Simulation summary

Task: estimate the transition-state theory on HSE06-D3(BJ)//r²SCAN+rVV10 result for MoOCl4 adsorbed on amino-functionalized HfO2(001) (monoclinic phase, μ-NH2 coverage 3.8/nm², μ-OH coverage 3.8/nm²) (surface cell area 1.06 nm², p = 10 Pa) (remark: not checked against measurements; the slab has a lower form).
Answer: log10 of the equilibrium site occupancy (fraction of sites) by the intact molecule at 250 °C, neglecting reactions -0.4

Task: estimate the rev-vdW-DF2//r²SCAN+rVV10 result for the reaction [C6H5N]H* + TiBr4 → [C6H5N]TiBr3* + HBr at a full inhibitor layer of aniline (bound by aniline → C6H6N* + ½ H2; 4.5 per nm²), less one molecule per cell, on bare TiN(100) (1.78 nm² cell) (remark: not checked against measurements).
Answer: reaction energy from the separated reactants to the separated products -0.61 eV

Task: estimate the rev-vdW-DF2//r²SCAN+rVV10 result for the reaction Hf(MeCp)2Me2 → C14H19Hf* + H* (by C-H scission; Hf(MeCp)2Me2 = dimethylbis(methylcyclopentadienyl)hafnium) at a full inhibitor layer of butanethiol (bound by BuSH → C4H9S* + ½ H2; 6.1 per nm²), less one molecule per cell, on clean (110) surface of tungsten (supercell area of 1.48 nm²) (remark: not checked against measurements; the reference layer relaxed to a lower form).
Answer: transition-state energy referenced to the reactants at infinite separation 2.02 eV, barrier height measured from the adsorbed state 2.60 eV and transition-state destabilization by the inhibitor (positive if raised), inhibited minus uninhibited surface at their respective best sites 4.09 eV

Task: estimate the transition-state theory on optB88-vdW//r²SCAN+rVV10 result for tricarbonyl(trimethylenemethane)ruthenium adsorbed on a full inhibitor layer of (dimethylamino)trimethylsilane (bound by SiMe3(NMe2) + H* → SiC3H9* + C2H7N; 2.5 per nm²), less one molecule per cell, on α-cristobalite SiO2(101) with 4.9 single silanols per nm² (1.63 nm² cell, gas at 10 Pa) (remark: not checked against measurements; with estimated vibrations).
Answer: log10 of the equilibrium site occupancy (fraction of sites) by the intact molecule at 250 °C, neglecting reactions -5.3

Q: What does r²SCAN+rVV10 give for the reaction MoF6 → MoF5* + F* on clean (10-10) surface of ruthenium (supercell area of 0.92 nm²) (remark: not checked against measurements; r2SCAN+rVV10's magnetism here may be an artefact)?
A: The energy of the adsorbed products relative to the separated reactants, with surface annealing is -3.92 eV.

Q: What does transition-state theory on r²SCAN+rVV10 give for tetraisopropoxohafnium adsorbed on a full inhibitor layer of acetic acid (bound by AcOH → C2H3O2* + ½ H2; 6.7 per nm²) on bare Cu(111) (1.48 nm² cell, gas at 10 Pa) (remark: not checked against measurements; with estimated vibrations)?
A: The log10 of the equilibrium site occupancy (fraction of sites) by the intact molecule at 250 °C, neglecting reactions is -9.0.